* monoclinic hafnium oxide (P2_1/c, #14), Zr_Hf-H_i pair, charge +1, atom: Hf with 7 O at 2.07 to 2.18 Å and 1 H at 2.35 Å, 2.4 Å from the defect: r2SCAN meta-GGA ground-state Bader charge of Hf 2.64 e, Δq_Bader(Hf) relative to the pristine bulk -0.01 e